Simulation summary

1. AgBrCl, neutral vacant Cl site in a sheet, 36-atom supercell: PBEsol DOS within ~0.4 eV of EF 0.733 states/eV per atom
2. fluorite-type purple plague, Ru atom occupying an Au lattice site, on 1 of 8 sublattice sites: HSE12s+SOC DOS within ~0.4 eV of EF 0.302 states/eV per atom
3. SnCu6O8 (#225), neutral Cu self-interstitial, 30-atom supercell: HSE06 (remark: doubtful: the run may have ended in a false, metastable or unconverged electronic or spin state) DOS within ~0.4 eV of EF 0.334 states/eV per atom
4. VMo3S4Te4 (#6), I atom occupying a Te lattice site (site 3 of 4), on 1 of 8 sublattice sites: r2SCAN+D3(BJ)-ATM DOS within ~0.4 eV of EF 0.416 states/eV per atom
5. InAu6Cr (#123), neutral Au-on-In antisite, 32-atom supercell: PBEsol (remark: not the ground state) DOS within ~0.4 eV of EF 0.411 states/eV per atom, spin polarization around the Fermi energy 1.57 %, M_tot per cell 16.28 Bohr magnetons, largest local magnetic moment (spin contribution) 3.714 Bohr magnetons
6. SnCuBa (#194): r2SCAN DOS within ~0.4 eV of EF 0.684 states/eV per atom
7. Y3Pt12Sn (P4/mmm): PBEsol DOS within ~0.4 eV of EF 0.580 states/eV per atom
8. In6Se3S2 (#12), neutral vacant Se site (6-fold site), 33-atom supercell: PBEsol DOS within ~0.4 eV of EF 0.368 states/eV per atom